DFT results

r²SCAN gives CsKIn2Pb2 in P4mm (remark: doubtful) a density of electronic states g(E) within roughly 0.2 eV on either side of the Fermi level of 0.176 states/eV per atom.
HSE06 predicts that TbRu2B2 in I4/mmm has a density of electronic states g(E) within roughly 0.2 eV on either side of the Fermi level of 0.239 states/eV per atom, a spin polarisation in the vicinity of the Fermi level of 9.27 % and a max. atomic spin moment ms of 6.047 μ_B.